Computed values

We ran HSE06 on r2SCAN geometries on an O atom (bonded to 4 In; 2.90 Å from the defect) at an O vacancy holding two H (charge 0; as two H on metals; the missing O was bonded to 4 In; nearest metals In at 1.9 Å, In at 2.1 Å, In at 2.4 Å, In at 2.6 Å and In at 3.4 Å) in indium zinc oxide (amorphous, 2 In per 1 Zn) (remark: such values missed their lab check; a learned potential made the glass) and found that its electric quadrupole coupling constant C_Q of the O-17 nucleus is -2.92 MHz.

When an ordered monolayer of the alkyne C8H6 (R-C≡CH → RCC* + ½ H2, R = phenyl) on clean Au(111) (coverage 4.58 molecules nm⁻², 2 per surface cell) is calculated with r2SCAN+rVV10 on rev-vdW-DF2 geometries (remark: this kind of calculation missed its lab check; such changes were mostly too negative; without the herringbone reconstruction), the work-function modification Δϕ due to the coating is -2.00 eV.

When Si diffusion along the Σ17 (530)[001] symmetric tilt grain boundary in bcc W is calculated with GGA-PBEsol (remark: the same calculation in r2SCAN missed its lab check; may depend on the cell's width), the activation energy in the easiest direction minus the bulk value is -2.93 eV and the activation energy of the triple product sδD_gb minus that of bulk diffusion (easiest direction) is -3.98 eV.

When a pair made of Al on the Y site and Ge on the Y site in cubic Y₂O₃ (Ia3̄, cubic) (charge +1, C1 symmetry, local vibrational mode: the only one found about its light atoms, mostly of atoms other than the defect's Al) is calculated with RPBE at r2SCAN's lattice (remark: its lab check passed, but had no case like this; may lie within the host's longitudinal optical band), the harm. freq. is 614 cm^-1.

When one H atom captured in an O vacancy in a-InWZnO_x (In:W:Zn = 3:1:2) (mean value over the sites) is calculated with r²SCAN (remark: a learned potential made the glass; not checked against measurements; leaves out levels buried in the valence band, so may be too shallow), the occupied defect Kohn–Sham eigenvalue relative to the CBM, charge -1 is -0.93 eV.

We ran rev-vdW-DF2 on CH₂CH₂OH(ad) on a Ru(0001) slab preloaded with 2.5 acac ligands per nm² (1.59 nm² cell, acac: acetylacetonate) and found that its Bader charge on the adsorbate (net) is -0.27 e, its ΔΦ (after minus before adsorption) is -0.19 eV and its highest adsorbate normal-mode frequency (harmonic approximation) is 2976 cm^-1.

When Be on Al's site next to a vacancy of N in wurtzite AlN (P63mc) (net spin 1 μB at charge +1 and 0 μB at charge 0) is calculated with r²SCAN (remark: such values missed their lab check), the emission bandwidth at 0 K for electron capture by a center of charge +1 is 0.57 eV.

We ran r2SCAN+rVV10 on the ligand transfer F* + HCl → Cl* + HF, which hands Cl to the added Hf atom (originally bonded to 6 F) on HfF₄ (100) with one HfF₄ unit added (surface area of 1.52 nm² per cell) (remark: this method missed its lab check on barriers; a more strongly bound state lies off this path) and found that its overall activation energy with desorption included, taken as the largest climb from any state to a later one is 0.87 eV.

We ran DD-r2SCAN on Sc on Si's site next to vanadium (V, which isn't a vacancy) on Si's site in 4H-SiC (P63mc) (on the quasi-cubic site of Si and the quasi-cubic site of Si, net spin 0 μB at charge 0 and 1 μB at charge -1, in a metastable form at charge 0) and found that its mass-weighted structural difference ΔQ = (Σ mi ΔR_i²)^½ between charge states 0 and -1 is 0.60 amu^½ Å and its max. atomic displacement, 0/-1 is 0.07 angstrom.

When the bond-breaking step CH₃CH(CH₃)OH* → CH₃CH(CH₂)OH* + hydrogen adatom on iridium (111) with a preadsorbed CH₂CHCH₂ density of 2.9 nm⁻² (in-plane cell area 1.03 nm²) is calculated with harmonic transition-state theory on RPBE//rev-vdW-DF2 (remark: the layer rearranges into a higher form than its reference, and a lower one may exist; any barrier to entering the layer is left out; may be too fast, as any rise to the separated fragments isn't counted), the log10 of the unblocked reaction probability per gas-surface encounter at 300 °C (no blocking by the layer) is -22.4.

We ran r²SCAN on an O atom (bonded to 1 Ga and 3 Zn; 3.37 Å from the defect) at an O vacancy (charge 0; the missing O was bonded to 2 Ga and 1 Zn; nearest metals Zn at 1.5 Å, Ga at 1.6 Å, Ga at 2.5 Å, Zn at 3.0 Å and Ga at 3.3 Å) in gallium zinc oxide (amorphous, 1 Ga per 1 Zn) (remark: not checked against measurements; a learned potential made the glass; with the core hole its sign may differ) and found that its initial-state contribution to the O 1s binding energy shift from the average over O atoms in the defect-free film is 0.35 eV and its O 1s BE shift (initial state only, same atom, defective minus pristine) is -0.35 eV.

We ran r²SCAN on Ga on As's site near the interface of Al2O3 on As-terminated GaAs(001) (6.5 Å into the GaAs from interface 2, the lower As-terminated (001) face of GaAs against Al2O3, at a site bonded to 4 Ga) (remark: one site in one model; not converged with the cell's size; the same calculation in HSE06 missed its lab check) and found that its effective Hubbard correlation energy U of the defect at charge 0 is 0.81 eV and its effective Hubbard correlation energy U of the defect at charge -1 is 0.36 eV.